First-principles data

Crystal & Theory & Shortest Mo(adsorbate)–Mo(surface) bond length [Å] & Length of the Mo–F bond in the adsorbed state [Å] \\
\hline
MoF adsorbed on Mo(321) & rev-vdW-DF2 & 2.55 & 1.89 \\